1. amorphous InGaZnO4 of low density (5.24 g/cm³), Zn atom (bonded to 4 O at 1.95 to 2.08 Å), defect-free, quenched sample 6: LAK on r2SCAN geometries (remark: such values missed their lab check; a learned potential made the glass) ⁶⁷Zn NQCC (C_Q) -18.1 MHz
2. amorphous In-Ga-Zn oxide (In:Ga:Zn = 4:2:3), Zn atom (bonded to 5 O at 1.92 to 2.38 Å), defect-free, quenched sample 6: LAK on r2SCAN geometries (remark: such values missed their lab check; a learned potential made the glass) ⁶⁷Zn NQCC (C_Q) -13.6 MHz
3. amorphous In-Ga-Zn-O (In:Ga:Zn = 3:1:2), Zn atom (neighbours O at 1.89, 1.97 and 2.07 Å; H at 1.62 Å; nearest metal Zn at 2.62 Å; 1.62 Å from the defect) at an O vacancy holding two H (charge 0; as two H on metals; the missing O was bonded to 2 In, 1 Ga and 1 Zn; nearest metals In at 2.1 Å, In at 2.1 Å, Ga at 2.3 Å, Zn at 2.8 Å and Ga at 3.3 Å): DFT (r2SCAN) (remark: such values missed their lab check; a learned potential made the glass; includes a lasting rearrangement of the glass) ⁶⁷Zn NQCC (C_Q) 35.4 MHz, EFG asymmetry parameter η 0.27
4. amorphous In-Ga-Zn-O (In:Ga:Zn = 1:1:4), Zn atom (bonded to 4 O at 1.84 to 2.02 Å), melt-quench model no. 3, without defects: r2SCAN with semicore states (remark: such values missed their lab check; a learned potential made the glass) ⁶⁷Zn NQCC (C_Q) 25.7 MHz